Simulation summary

Within PBE+D3, Ag2CuPb (Pmn21) (on the lattice of Ag2CuSn) is found to have a mean density of states in a window of roughly ±0.2 eV centred on EF of 0.263 states/eV per atom. TlSbPBr (R3m) was studied in WC, where its mean density of states in a window of roughly ±0.2 eV centred on EF equals 0.131 states/eV per atom. Within PBEsol, CoCu (Pm-3m) is found to have a mean density of states in a window of roughly ±0.2 eV centred on EF of 0.848 states/eV per atom, a mean Fermi speed of 3.171 10⁵ m/s, a spin polarization near the Fermi level of -71.95 %, a max. atomic spin moment ms of 1.407 μB and a ΔE relative to P-6m2 of 115.0 meV/atom. ScNbCS (R3m) was studied in WC, where its mean density of states in a window of roughly ±0.2 eV centred on EF equals 0.306 states/eV per atom and its mean Fermi speed equals 3.096 10⁵ m/s. Within PBE, CaPd2 (Fd-3m) (on the lattice of CaAl2) is found to have a mean density of states in a window of roughly ±0.2 eV centred on EF of 0.600 states/eV per atom. Within PBEsol, Li7Mg (P-6m2) (+2.4% biaxial strain in the (0001) plane, other dimensions held) is found to have a mean density of states in a window of roughly ±0.2 eV centred on EF of 0.499 states/eV per atom. V2HfCN2 (I4/mmm) (on the lattice of Zr2HfCN2) was studied in SCAN, where its mean density of states in a window of roughly ±0.2 eV centred on EF equals 0.338 states/eV per atom, its spin polarization near the Fermi level equals 64.45 % and its max. atomic spin moment ms equals 1.806 μB. Within PBEsol, AuZn4Al5 (Cm) is found to have a mean density of states in a window of roughly ±0.2 eV centred on EF of 0.334 states/eV per atom. Within r2SCAN, Ca2Hg3Ge (R-3m) (remark: doubtful: the k-mesh, or the interpolation on it, may be too coarse) is found to have a mean density of states in a window of roughly ±0.2 eV centred on EF of 0.423 states/eV per atom. In4ISe2S (Cm) (at 1 GPa) was studied in PBEsol, where its mean density of states in a window of roughly ±0.2 eV centred on EF equals 0.458 states/eV per atom. Within PBE, BaCd2S3 (Cmmm) (remark: doubtful) is found to have a mean density of states in a window of roughly ±0.2 eV centred on EF of 0.082 states/eV per atom. Within PBE, PtPd2NiGe4 (Pm) (-4.5% biaxial strain in the (001) plane, other dimensions held) is found to have a mean density of states in a window of roughly ±0.2 eV centred on EF of 0.315 states/eV per atom, an energy difference ΔE with respect to the unstrained lattice of 69.84 meV/atom and an average of the two in-plane principal stresses (tension taken as positive) of -17.35 GPa.